Computed values

## NiRu4Si5 (#12)
DFT-r2SCAN results
formation enthalpy: -0.50 eV per atom

## ZnMgSe2 (#122)
DFT-r2SCAN results
formation enthalpy: -1.15 eV per atom

## PdPtTe2Se2 (#7)
DFT-r2SCAN results
formation enthalpy: -0.26 eV per atom

## Be2CdSeS2 (#9)
DFT-r2SCAN results
formation enthalpy: -0.95 eV per atom

## RhTa6Zr2 (#71)
DFT-HSE06 results
formation enthalpy: -0.05 eV per atom

## InAg6Sr2 (#164)
PET-OMAD-S (machine-learned potential) results
formation enthalpy: -0.20 eV per atom

## Ni3AgCu2Al8 (Pm)
DFT-HSE06 results
formation enthalpy: -0.22 eV per atom

## Ti2CaSrO6 (#121)
DFT-HSE06 results
formation enthalpy: -3.31 eV per atom